r2SCAN meta-GGA predicts that an O atom (bonded to 3 In and 1 Ga; 2.85 Å from the defect) at interstitial H (charge -1; as H on metal; nearest metals In at 1.8 Å, In at 2.0 Å, Ga at 2.7 Å, In at 3.5 Å and In at 3.6 Å) in amorphous In-Ga oxide (In:Ga = 2:1) (remark: such values missed their lab check; a learned potential made the glass; usually not the lowest form at this charge; includes a lasting rearrangement of the glass) has a quadrupole coupling C_Q of ¹⁷O of -3.16 MHz and a field-gradient asymmetry η of 0.74. r2SCAN meta-GGA predicts that an O atom (bonded to 3 In and 1 Zn; 3.34 Å from the defect) at an O vacancy holding one H (charge -1; as H on metal; the missing O was bonded to 1 In, 1 Ga and 2 Zn; nearest metals Ga at 1.8 Å, Zn at 2.1 Å, In at 2.4 Å, Zn at 2.7 Å and Ga at 3.2 Å) in amorphous oxide with a metal composition of In:Ga:Zn = 3:2:1 (remark: such values missed their lab check; a learned potential made the glass; it may ionize in a larger cell; metals trap two of the electrons, and in HSE06 such forms are almost never as stable as charge +1) has a quadrupole coupling C_Q of ¹⁷O of -1.63 MHz and a field-gradient asymmetry η of 0.14. LAK on r2SCAN geometries predicts that an O atom (bonded to 2 In, 1 Ga and 1 Zn; 2.74 Å from the defect) at interstitial H (charge -1; as a hydroxyl; nearest metals Ga at 2.5 Å, In at 2.6 Å, In at 2.7 Å, Zn at 2.8 Å and In at 2.8 Å) in amorphous In-Ga-Zn oxide (In:Ga:Zn = 3:1:1) (remark: such values missed their lab check; a learned potential made the glass; it may ionize in a larger cell; metals trap two of the electrons, and in HSE06 such forms are almost never as stable as charge +1) has a quadrupole coupling C_Q of ¹⁷O of -2.20 MHz. r2SCAN meta-GGA predicts that an O atom (bonded to 4 In; 3.49 Å from the defect) at an O vacancy holding one H (charge +1; as H on metal; the missing O was bonded to 3 In; nearest metals In at 2.0 Å, In at 2.3 Å, In at 2.3 Å, Zn at 3.0 Å and In at 3.4 Å) in indium zinc oxide (amorphous, 5 In per 1 Zn) (remark: such values missed their lab check; a learned potential made the glass) has a quadrupole coupling C_Q of ¹⁷O of 2.59 MHz and a field-gradient asymmetry η of 0.41. r2SCAN meta-GGA predicts that an O atom (bonded to 3 In and 1 Zn; 3.83 Å from the defect) at interstitial H (charge +1; as a hydroxyl; nearest metals Zn at 2.3 Å, Zn at 2.4 Å, In at 2.6 Å, In at 2.8 Å and In at 2.9 Å) in amorphous In-Zn oxide (In:Zn = 1:3) (remark: such values missed their lab check; a learned potential made the glass) has a quadrupole coupling C_Q of ¹⁷O of 2.23 MHz and a field-gradient asymmetry η of 0.74. HSE06 on r2SCAN geometries gives an O atom (bonded to 1 In and 2 Ga; 2.83 Å from the defect) at interstitial H (charge -1; as H on metal; nearest metals Ga at 1.7 Å, In at 2.1 Å, Ga at 2.5 Å, Ga at 3.1 Å and Ga at 3.4 Å) in amorphous In-Ga oxide (In:Ga = 1:2) (remark: such values missed their lab check; a learned potential made the glass; usually not the lowest form at this charge) a quadrupole coupling C_Q of ¹⁷O of 4.18 MHz. LAK on r2SCAN geometries gives an O atom (bonded to 3 Ga at 1.85 to 1.95 Å) in am-Ga2O3 (defect-free, quenched sample 8) (remark: such values missed their lab check; a learned potential made the glass) a quadrupole coupling C_Q of ¹⁷O of 4.73 MHz. HSE06 on r2SCAN geometries predicts that an O atom (bonded to 3 In and 1 Zn; 3.32 Å from the defect) at interstitial H (charge +1; as a hydroxyl; nearest metals In at 2.6 Å, In at 2.6 Å, In at 2.6 Å, In at 2.7 Å and Zn at 2.8 Å) in amorphous In-Zn oxide (In:Zn = 2:1) (remark: such values missed their lab check; a learned potential made the glass; includes a lasting rearrangement of the glass) has a quadrupole coupling C_Q of ¹⁷O of -2.35 MHz. r2SCAN meta-GGA gives an O atom (bonded to 2 Ga and 2 Zn; to 2 Ga and 1 Zn without the defect; 2.35 Å from the defect) at an O vacancy (charge 0; the missing O was bonded to 1 Ga and 3 Zn; nearest metals Zn at 1.6 Å, Ga at 1.6 Å, Zn at 2.4 Å, Zn at 2.4 Å and Ga at 3.2 Å) in gallium zinc oxide (amorphous, 1 Ga per 5 Zn) (remark: such values missed their lab check; a learned potential made the glass) a quadrupole coupling C_Q of ¹⁷O of -3.37 MHz and a field-gradient asymmetry η of 0.54. HSE06 on r2SCAN geometries predicts that an O atom (bonded to 3 Zn; 3.79 Å from the defect) at interstitial H (charge +1; as a hydroxyl; nearest metals Zn at 2.2 Å, Zn at 2.4 Å, Ga at 2.4 Å, In at 2.7 Å and Zn at 2.8 Å) in amorphous oxide with a metal composition of In:Ga:Zn = 1:3:6 (remark: such values missed their lab check; a learned potential made the glass) has a quadrupole coupling C_Q of ¹⁷O of 2.26 MHz. HSE06 on r2SCAN geometries gives an O atom (bonded to 2 In and 2 Ga; to 2 In and 1 Ga without the defect; 2.80 Å from the defect) at an O vacancy holding two H (charge 0; as two H on metals; the missing O was bonded to 2 Ga and 1 Zn; nearest metals Ga at 1.7 Å, Zn at 2.6 Å, Ga at 2.6 Å, Ga at 3.1 Å and Ga at 3.1 Å) in amorphous oxide with a metal composition of In:Ga:Zn = 1:2:1 (remark: such values missed their lab check; a learned potential made the glass; includes a lasting rearrangement of the glass) a quadrupole coupling C_Q of ¹⁷O of 2.76 MHz. r2SCAN meta-GGA predicts that an O atom (bonded to 1 In and 3 Zn; 3.50 Å from the defect) at an O vacancy holding one H (charge +1; as H on metal; the missing O was bonded to 1 In and 3 Zn; nearest metals Zn at 2.1 Å, Zn at 2.2 Å, Zn at 2.4 Å, In at 2.4 Å and Zn at 3.1 Å) in indium zinc oxide (amorphous, 1 In per 5 Zn) (remark: such values missed their lab check; a learned potential made the glass) has a quadrupole coupling C_Q of ¹⁷O of 2.16 MHz and a field-gradient asymmetry η of 0.72. HSE06 on r2SCAN geometries predicts that an O atom (bonded to 2 In and 1 Ga; 2.69 Å from the defect) at an O vacancy holding one H (charge +1; as H on metal; the missing O was bonded to 2 In and 2 Ga; nearest metals Ga at 1.9 Å, Ga at 2.4 Å, In at 2.4 Å, In at 2.8 Å and In at 3.4 Å) in amorphous In-Ga-Zn oxide (In:Ga:Zn = 2:3:1) (remark: such values missed their lab check; a learned potential made the glass) has a quadrupole coupling C_Q of ¹⁷O of 5.94 MHz. HSE06 on r2SCAN geometries gives an O atom (bonded to 3 In and 1 Zn; 3.82 Å from the defect) at interstitial H (charge +1; as a hydroxyl; nearest metals Zn at 2.4 Å, Zn at 2.4 Å, In at 2.5 Å, In at 2.6 Å and Ga at 2.7 Å) in amorphous oxide with a metal composition of In:Ga:Zn = 2:1:2 (remark: such values missed their lab check; a learned potential made the glass) a quadrupole coupling C_Q of ¹⁷O of -1.92 MHz. HSE06 on r2SCAN geometries gives an O atom (bonded to 3 Ga; 3.09 Å from the defect) at interstitial H (charge -1; as a hydroxyl; nearest metals Ga at 2.4 Å, Ga at 2.5 Å, Ga at 2.9 Å, Ga at 3.0 Å and Ga at 3.2 Å) in gallium zinc oxide (amorphous, 5 Ga per 1 Zn) (remark: such values missed their lab check; a learned potential made the glass; metals trap two of the electrons; includes a lasting rearrangement of the glass) a quadrupole coupling C_Q of ¹⁷O of 6.04 MHz. r2SCAN with semicore states gives an O atom (bonded to 3 In at 2.03 to 2.07 Å) in amorphous In2O3 (defect-free, quenched sample 6) (remark: such values missed their lab check; a learned potential made the glass) a quadrupole coupling C_Q of ¹⁷O of 5.44 MHz. r2SCAN with semicore states predicts that an O atom (bonded to 1 In, 1 Ga and 1 Zn at 1.89 to 2.12 Å) in amorphous oxide with a metal composition of In:Ga:Zn = 2:1:3 (defect-free, quenched sample 7) (remark: such values missed their lab check; a learned potential made the glass) has a quadrupole coupling C_Q of ¹⁷O of 5.88 MHz. r2SCAN meta-GGA predicts that an O atom (bonded to 1 In and 2 Ga; 3.05 Å from the defect) at interstitial H (charge -1; as H on metal; nearest metals Ga at 1.5 Å, Ga at 3.0 Å, Ga at 3.0 Å, Ga at 3.2 Å and Ga at 3.3 Å) in indium gallium oxide (amorphous, 1 In per 5 Ga) (remark: such values missed their lab check; a learned potential made the glass; usually not the lowest form at this charge) has a quadrupole coupling C_Q of ¹⁷O of 5.80 MHz and a field-gradient asymmetry η of 0.45. LAK on r2SCAN geometries gives an O atom (bonded to 1 In and 2 Zn at 1.90 to 2.09 Å) in amorphous oxide with a metal composition of In:Ga:Zn = 5:1:6 (defect-free, quenched sample 6) (remark: such values missed their lab check; a learned potential made the glass) a quadrupole coupling C_Q of ¹⁷O of -2.96 MHz. LAK on r2SCAN geometries gives an O atom (bonded to 1 Ga and 2 Zn; 3.40 Å from the defect) (the lower in coupling of 2 such) at an O vacancy holding one H (charge -1; as H on metal; the missing O was bonded to 1 Ga and 3 Zn; nearest metals Zn at 1.7 Å, Ga at 1.7 Å, Zn at 1.8 Å, Zn at 2.1 Å and Zn at 3.7 Å) in amorphous Ga-Zn oxide (Ga:Zn = 1:1) (remark: such values missed their lab check; a learned potential made the glass; it may ionize in a larger cell; metals trap two of the electrons) a quadrupole coupling C_Q of ¹⁷O of 4.55 MHz. r2SCAN meta-GGA gives an O atom (bonded to 2 In and 1 Ga; 2.69 Å from the defect) at interstitial H (charge -1; as H on metal; nearest metals In at 1.8 Å, In at 3.0 Å, Ga at 3.1 Å, Ga at 3.2 Å and Ga at 3.2 Å) in amorphous oxide with a metal composition of In:Ga:Zn = 1:4:1 (remark: such values missed their lab check; a learned potential made the glass; usually not the lowest form at this charge; includes a lasting rearrangement of the glass) a quadrupole coupling C_Q of ¹⁷O of 5.21 MHz and a field-gradient asymmetry η of 0.46. HSE06 on r2SCAN geometries gives an O atom (bonded to 4 Zn; 3.42 Å from the defect) at interstitial H (charge +1; as a hydroxyl; nearest metals Zn at 2.3 Å, Zn at 2.4 Å, Zn at 2.5 Å, In at 2.6 Å and Zn at 2.7 Å) in indium zinc oxide (amorphous, 1 In per 2 Zn) (remark: such values missed their lab check; a learned potential made the glass; includes a lasting rearrangement of the glass) a quadrupole coupling C_Q of ¹⁷O of 2.24 MHz. LAK on r2SCAN geometries predicts that an O atom (bonded to 3 In and 1 Ga; 2.91 Å from the defect) at an O vacancy with one H 4.0 Å away (charge -1; as H on metal; the missing O was bonded to 2 In and 1 Ga; the metals nearest to the vacant site are Zn at 1.7 Å, In at 2.0 Å, In at 2.5 Å, Zn at 3.0 Å and Ga at 3.5 Å) in melt-quenched amorphous InGaZnO4 (quench rate 270 K/ps) (remark: such values missed their lab check; a learned potential made the glass; it may ionize in a larger cell; metals trap two of the electrons, and in HSE06 such forms are almost never as stable as charge +1) has a quadrupole coupling C_Q of ¹⁷O of 1.88 MHz. HSE06 on r2SCAN geometries gives an O atom (bonded to 1 In, 1 Ga and 1 Zn; 3.16 Å from the defect) at an O vacancy (charge 0; the missing O was bonded to 2 In and 1 Ga; nearest metals In at 1.3 Å, In at 1.9 Å, Ga at 2.6 Å, Zn at 3.1 Å and In at 3.9 Å) in amorphous oxide with a metal composition of In:Ga:Zn = 4:1:1 (remark: such values missed their lab check; a learned potential made the glass) a quadrupole coupling C_Q of ¹⁷O of 4.85 MHz.